{"compound": "gallium hafnium nitride GaHf6N3", "space_group": "P2_1/m, no. 11", "method": "r²SCAN", "mean Bader basin volume (Ga) [Å³]": 23.7, "mean Bader basin volume (Hf) [Å³]": 15.6, "mean Bader basin volume (N) [Å³]": 11.9}
{"compound": "intermetallic PdAu5Zn2", "space_group": "Pbam, no. 55", "method": "r²SCAN", "mean Bader basin volume (Pd) [Å³]": 15.8, "mean Bader basin volume (Au) [Å³]": 18.2, "mean Bader basin volume (Zn) [Å³]": 11.5}
{"compound": "K2SrUTe4", "space_group": "P2/m", "method": "r²SCAN+rVV10", "mean Bader basin volume (K) [Å³]": 22.8, "mean Bader basin volume (Sr) [Å³]": 20.3, "mean Bader basin volume (U) [Å³]": 23.4, "mean Bader basin volume (Te) [Å³]": 52.8}
{"compound": "Nb2CoPt", "space_group": "P4/mmm", "method": "r²SCAN", "mean Bader basin volume (Nb) [Å³]": 13.8, "mean Bader basin volume (Co) [Å³]": 13.3, "mean Bader basin volume (Pt) [Å³]": 20.7}
{"compound": "Ba2H2Po", "space_group": "I4/mmm", "method": "r²SCAN+rVV10", "mean Bader basin volume (Ba) [Å³]": 28.3, "mean Bader basin volume (H) [Å³]": 13.5, "mean Bader basin volume (Po) [Å³]": 53.2}
{"compound": "B5CaNa3O10", "space_group": "P-1, no. 2", "method": "r²SCAN", "mean Bader basin volume (Na) [Å³]": 9.1, "mean Bader basin volume (Ca) [Å³]": 11.9, "mean Bader basin volume (B) [Å³]": 1.6, "mean Bader basin volume (O) [Å³]": 17.3}
{"compound": "rubidium scandium uranium sulfide Rb3Sc2US6", "space_group": "C2/m, no. 12", "method": "r²SCAN+rVV10", "mean Bader basin volume (Rb) [Å³]": 26.5, "mean Bader basin volume (Sc) [Å³]": 10.6, "mean Bader basin volume (U) [Å³]": 20.9, "mean Bader basin volume (S) [Å³]": 30.8}
{"compound": "intermetallic TiZn2Sn", "space_group": "P4/mmm, no. 123", "method": "r²SCAN", "mean Bader basin volume (Ti) [Å³]": 11.8, "mean Bader basin volume (Zn) [Å³]": 15.9, "mean Bader basin volume (Sn) [Å³]": 22.6}
{"compound": "intermetallic Sr4Pd2Ag", "space_group": "Cm, no. 8", "method": "r²SCAN", "mean Bader basin volume (Sr) [Å³]": 25.4, "mean Bader basin volume (Pd) [Å³]": 41.2, "mean Bader basin volume (Ag) [Å³]": 44.1}
{"compound": "rocksalt thulium monobismuthide", "method": "r²SCAN+rVV10", "mean Bader basin volume (Tm) [Å³]": 17.5, "mean Bader basin volume (Bi) [Å³]": 42.0}
{"compound": "cesium rubidium tantalum telluride Cs2RbTaTe4", "space_group": "I-42m, no. 121", "method": "r²SCAN+rVV10", "mean Bader basin volume (Cs) [Å³]": 41.1, "mean Bader basin volume (Rb) [Å³]": 31.9, "mean Bader basin volume (Ta) [Å³]": 19.2, "mean Bader basin volume (Te) [Å³]": 56.7}
{"compound": "intermetallic CaAgGa2Al", "space_group": "I-4m2, no. 119", "method": "r²SCAN", "mean Bader basin volume (Ca) [Å³]": 14.6, "mean Bader basin volume (Ag) [Å³]": 23.0, "mean Bader basin volume (Ga) [Å³]": 24.4, "mean Bader basin volume (Al) [Å³]": 12.9}
{"compound": "Br9Cs3Ge2Sn", "space_group": "P-3m1, no. 164", "method": "r²SCAN+rVV10", "mean Bader basin volume (Cs) [Å³]": 40.5, "mean Bader basin volume (Sn) [Å³]": 21.5, "mean Bader basin volume (Ge) [Å³]": 16.9, "mean Bader basin volume (Br) [Å³]": 38.3}
{"compound": "CaHfWO6", "space_group": "P-31c", "method": "r²SCAN", "mean Bader basin volume (Ca) [Å³]": 12.4, "mean Bader basin volume (Hf) [Å³]": 10.0, "mean Bader basin volume (W) [Å³]": 8.6, "mean Bader basin volume (O) [Å³]": 14.9}
{"compound": "lithium cobalt iron oxide LiCoFeO4", "space_group": "Imma, no. 74", "method": "r²SCAN+U", "mean Bader basin volume (Li) [Å³]": 3.0, "mean Bader basin volume (Co) [Å³]": 7.2, "mean Bader basin volume (Fe) [Å³]": 6.7, "mean Bader basin volume (O) [Å³]": 11.8}
{"compound": "intermetallic Y3Zn2Al3", "space_group": "Cmcm, no. 63", "method": "r²SCAN", "mean Bader basin volume (Y) [Å³]": 17.7, "mean Bader basin volume (Zn) [Å³]": 25.4, "mean Bader basin volume (Al) [Å³]": 22.9}
{"compound": "cesium lithium bismuth fluoride Cs2LiBiF6", "space_group": "Fm-3m, no. 225", "method": "r²SCAN", "mean Bader basin volume (Cs) [Å³]": 31.2, "mean Bader basin volume (Li) [Å³]": 3.5, "mean Bader basin volume (Bi) [Å³]": 16.7, "mean Bader basin volume (F) [Å³]": 15.6}
{"compound": "(H3O)4(SO4)2·9H2O", "space_group": "Cm", "method": "r²SCAN+rVV10", "mean Bader basin volume (H) [Å³]": 1.5, "mean Bader basin volume (S) [Å³]": 3.6, "mean Bader basin volume (O) [Å³]": 17.9}
{"compound": "scandium copper carbide Sc3CuC2", "space_group": "P6_3/mmc, no. 194", "method": "r²SCAN", "mean Bader basin volume (Sc) [Å³]": 10.4, "mean Bader basin volume (Cu) [Å³]": 24.6, "mean Bader basin volume (C) [Å³]": 17.8}
{"compound": "As2Ba5OSe", "space_group": "Cmc2_1, no. 36", "method": "r²SCAN+rVV10", "mean Bader basin volume (Ba) [Å³]": 29.5, "mean Bader basin volume (As) [Å³]": 46.1, "mean Bader basin volume (O) [Å³]": 18.3, "mean Bader basin volume (Se) [Å³]": 42.3}
{"compound": "sodium thallium bromide NaTlBr3", "space_group": "C2/c, no. 15", "method": "r²SCAN+rVV10", "mean Bader basin volume (Na) [Å³]": 10.7, "mean Bader basin volume (Tl) [Å³]": 25.8, "mean Bader basin volume (Br) [Å³]": 40.0}
{"compound": "C7H6OS", "space_group": "P-1", "method": "r²SCAN+rVV10", "mean Bader basin volume (C) [Å³]": 9.6, "mean Bader basin volume (H) [Å³]": 6.0, "mean Bader basin volume (O) [Å³]": 18.1, "mean Bader basin volume (S) [Å³]": 25.4}
{"compound": "AsBiOSr4", "space_group": "I4mm, no. 107", "method": "r²SCAN+rVV10", "mean Bader basin volume (Sr) [Å³]": 20.5, "mean Bader basin volume (Bi) [Å³]": 59.0, "mean Bader basin volume (As) [Å³]": 48.2, "mean Bader basin volume (O) [Å³]": 17.0}
{"compound": "C11H15ClN2O3S", "space_group": "P-1", "method": "r²SCAN+rVV10", "mean Bader basin volume (C) [Å³]": 9.3, "mean Bader basin volume (H) [Å³]": 5.6, "mean Bader basin volume (O) [Å³]": 17.2, "mean Bader basin volume (N) [Å³]": 15.7, "mean Bader basin volume (S) [Å³]": 5.6, "mean Bader basin volume (Cl) [Å³]": 30.4}